Calculations on the reaction Ti(N(CH3)2)3Cp(g) + 4 AlH3(N(CH3)3)(g) → Al3Ti(s) + AlCp(g) + 4 N(CH3)3(g) + 3 HN(CH3)2(g) + 9/2 H2(g) with ωB97M(2) with measured sublimation enthalpies and rev-vdW-DF2's formation energy of the solid (remark: the same calculation in ωB97M-V missed its lab check) yield a reaction enthalpy at 298 K of 1.86 eV. With ωB97M(2) with measured sublimation enthalpies and rev-vdW-DF2's formation energy of the solid, we obtain for MoO₂Cl₂(g) + 2 Si₂Cl₆(g) + 5 H₂(g) → MoSi₂(s) + 2 SiCl₃OH(g) + 8 HCl(g) (remark: the same calculation in ωB97M-V missed its lab check) a reaction enthalpy at 298 K of 0.44 eV.